Calculated properties

When Cd3ZnTe4 in Pm is calculated with PBEsol, the mh* (harmonic average over directions) is 0.178 m0, the G_VRH is 15.48 GPa, the E_Hill is 41.44 GPa, the polycrystalline Poisson's ratio ν (Hill average) is 0.339, the longitudinal wave velocity of the polycrystalline aggregate is 3.299 km/s and the polycrystalline shear wave velocity is 1.629 km/s.